First-principles data

At the B3LYP-D4/C-PCM with no outer waters level, aqueous [Cu(C2O4)(H2O)]⁻ (distorted T-shaped, singlet, ligand bound by 2 carboxyl O; ligand, in any protonation state: oxalate) shows a d_min(Cu–O_carboxyl) of 1.970 Å, a largest distance from Cu to a coordinated carboxyl O atom of 2.195 Å and a Cu–OH2 bond length of 1.962 Å.